GGA-PBEsol predicts that Ag₂CuK₂PdS₄ (Cm) (on the lattice of K2Na2CuPdS4) (remark: doubtful: a control may not isolate what it is meant to, or may not be quite as described) has a near-Fermi-level density of states (DOS, window half-width ≈ 0.2 eV) of 0.219 states/eV per atom.